Computed values

## F6NaSrV [P312], Vac_F⁰ center, simulation box of 27 atoms
r2SCAN results
computed width of the largest electronic gap close to EF: 4.322 eV
computed HOMO-LUMO gap: 0.000 eV

## In2O6SiZn [R-3]
DD-RSH-CAM results
computed width of the largest electronic gap close to EF: 4.480 eV
computed HOMO-LUMO gap: 4.480 eV